Task: estimate the SOGGA result for TaV$_2$MoO$_6$ in P1, No. 1 (remark: doubtful).
Answer: largest single-site spin moment (m$_{max}$) 2.005 μ_B

Q: What does PBEsol give for the (11$\bar{2}$0) surface plane of ErTlSe$_2$ in R$\bar{3}$m, No. 166 (4.1 Å thick film)?
A: The largest single-site spin moment (m$_{max}$) is 2.713 μ_B.

Task: estimate the r²SCAN+D3(BJ) result for Zn$_{13}$AgTi$_{14}$O$_{42}$ in R3, No. 146.
Answer: largest single-site spin moment (m$_{max}$) 0.421 μ_B

Task: estimate the HSEsol result for Mn$_2$ZrWO$_8$ in Cmmm, No. 65 (remark: not the ground state).
Answer: largest single-site spin moment (m$_{max}$) 3.522 μ_B